Computed values

formula  symmetry  functional  remark  result
TaV2S5Se  P3m1, no. 156  BEEF-vdW  doubtful: it relaxed to a cell whose proportions differ from the given one's by over 8%  volume 20 Å³ per atom
SrMg3La2  P4/mmm, no. 123  DFT (PBEsol)  -  density of states within about 0.2 eV of the Fermi level 0.911 states/eV per atom; shear modulus (Hill average) 18.37 GPa; Young's modulus (Hill average) 45.75 GPa; elastic constant C11 40.39 GPa; elastic constant C12 26.51 GPa; elastic constant C13 23.52 GPa